Calculated properties

DFT (PBEsol) predicts that a (110)-oriented slab of ordered Mg0.5Zn0.5Te (thickness t ≈ 11 Å) has a unit cell dimension a of 8.883 angstrom, a b of 12.40 angstrom, a nearest-neighbor distance averaged over all atoms of 2.637 angstrom and a vertical distance between the top and bottom atoms of 9.412 angstrom.
r2SCAN+D3(BJ) predicts that I_Cl^0 in Y2H2ClI3 (space group P3m1, No. 156) (calculated in a cell of 32 atoms) has a calculated largest spacing between adjacent energy levels near the Fermi level of 3.337 eV and a calculated ε(lowest unoccupied) − ε(highest occupied) of 3.337 eV.
r2SCAN+SOC predicts that Vac_As^0 (site 2 of 6) in In2Ga3BAs6 (space group Pmm2, No. 25) (relative to the pure elements, supercell of 24 atoms) (remark: doubtful: it includes the strain energy of another functional's geometry) has a formation energy of 2.54 eV.
r2SCAN meta-GGA gives Sc2MnAgC (space group P4/mmm, No. 123) (remark: not the ground state) a unit cell dimension a of 4.566 angstrom and a lattice parameter c of 3.939 angstrom.
DFT (PBEsol) predicts that LaPtGeSi (space group P21/m, No. 11) has a density of states N(E) averaged over approximately EF ± 0.4 eV of 0.365 states/eV per atom.
MACE-MPA-0 (machine-learned potential) predicts that the (100) Cu2Ge3O8 surface (space group C2/m, No. 12) (4.8 Å slab) (remark: not the ground state) has a γ_surf of 0.40 J m⁻².
HSE12 gives the (110) BeGeN2 surface (space group I-42d, No. 122) (4.4 Å slab) an EA of 3.93 eV.
BEEF-vdW predicts that Re_Co in PtCoO2 (space group R-3m, No. 166) (sublattice concentration 1/7) (remark: doubtful) has a density of states N(E) averaged over approximately EF ± 0.4 eV of 0.409 states/eV per atom, a spin polarisation near the Fermi level of -14.37 % and a total spin magnetic moment of the cell of 2.338 μ_B.